Computed values

Task: estimate the DFT-PBEsol result for Rh4NiZn (C2/m).
Answer: density of states within about 0.2 eV of the Fermi energy 1.441 states/eV per atom, modulus of rigidity (Hill average) 106.6 GPa, aggregate Young's modulus Y (VRH) 279.8 GPa, ν_VRH 0.313, polycrystalline P-wave velocity 5.847 km s⁻¹ and polycrystalline transverse sound velocity 3.053 km s⁻¹